DFT results

formula; system; method; remark; ΔEr averaged over coverage from 0 to this value [eV]
clean p(2×2)-reconstructed Si(100) surface with asymmetric (buckled) dimers after uptake of 8.5 H atoms/nm²; reaction H(g) → H(surface), 1.18 nm^2 surface supercell; HSE06//r²SCAN+rVV10; "r2SCAN+rVV10 missed its lab check on metals; a rebuilt layer, which a real surface needn't reach"; -3.15
Br-adsorbed Cu(111) (θ = 6.1 Br/nm², initially adsorbate-free surface); reaction HBr(g) → Br(surface) + 1/2 H2(g), 0.66 nm^2 surface supercell; r²SCAN+rVV10; this method missed its lab check; -1.70